Calculations on Dy2 O6 S1 (C2/c) with r2SCAN yield an electron occupation of the 5d subshell per dysprosium atom of 1.2, a VBM-referenced center of mass of the occupied Dy 5d partial DOS of -2.36 eV, an electron occupation of the 3p subshell per sulfur atom of 1.2, a VBM-referenced center of mass of the occupied S 3p partial DOS of -7.04 eV, an electron occupation of the 2p subshell per oxygen atom of 4.9 and a VBM-referenced center of mass of the occupied O 2p partial DOS of -2.75 eV.

Calculations on Ba1 O8 P2 Pd1 (C2/m) with r2SCAN yield an electron occupation of the 5p subshell per barium atom of 6.0, a VBM-referenced center of mass of the occupied Ba 5p partial DOS of -10.66 eV, an electron occupation of the 4d subshell per palladium atom of 7.8, a VBM-referenced center of mass of the occupied Pd 4d partial DOS of -4.01 eV, an electron occupation of the 3p subshell per phosphorus atom of 1.0 and a VBM-referenced center of mass of the occupied P 3p partial DOS of -5.36 eV.

With r2SCAN, we obtain for Mg8Pd2Au intermetallic (C2/m) an electron occupation of the 4d subshell per palladium atom of 9.7, an occupied Pd 4d band center relative to the Fermi level of -3.31 eV, an electron occupation of the 5d subshell per gold atom of 9.8 and an occupied Au 5d band center relative to the Fermi level of -5.22 eV.

Calculations on Ag2 As1 S4 Tl1 (I222) with r2SCAN yield an electron occupation of the 6s subshell per thallium atom of 2.0, a VBM-referenced center of mass of the occupied Tl 6s partial DOS of -4.70 eV, an electron occupation of the 6p subshell per thallium atom of 0.9, an electron occupation of the 4d subshell per silver atom of 9.8, a VBM-referenced center of mass of the occupied Ag 4d partial DOS of -3.82 eV and an electron occupation of the 4s subshell per arsenic atom of 1.4.